DFT results

Fe2 Ni7 (P3̄1m, no. 162), (0001) surface plane, d_slab = 18.1 Å by PBEsol -> work function 5.11 eV
At6 Cs2 Po1 (Fm3̄m, no. 225), (111) surface plane, d_slab = 20.7 Å by HSE06 -> surface energy 0.04 J/m²
Sn2Pt2SSe7 (P1), neutral Se-on-Pt antisite (next to 6 Se), 36-atom cell by LDA -> calculated widest gap near the Fermi level 0.480 eV, calculated gap between filled and empty levels 0.480 eV
In8PAs6Sb (Cm), Pb substituting for In (site 8 of 8), 1 in 16 by r2SCAN -> lattice constant a 29.47 Å, lattice constant b 4.362 Å, lattice constant c 7.547 Å, mean distance from the doped site to its 4 nearest neighbours 2.777 Å, change in volume per atom 1.244 %
ZrSnSe4 (P2/c), sheet, 2 layers by rev-vdW-DF2 -> electron affinity 5.78 eV
Sr2CoOsO6 (I4/m) by PBEsol+SOC -> density of states within about 0.2 eV of the Fermi level 0.799 states/eV per atom, largest spin moment on one atom 2.585 μB, largest orbital moment on one atom, in size 0.223 μB
BaPt2Ga2 (P4/nmm), (100) surface, 8.9 Å film by PBEsol -> work function 3.47 eV
β-indium monoselenide, Sn replacing Se (SnSe), 1 in every 16 substituted by HSE06+D3(BJ) -> calculated gap between filled and empty levels 0.000 eV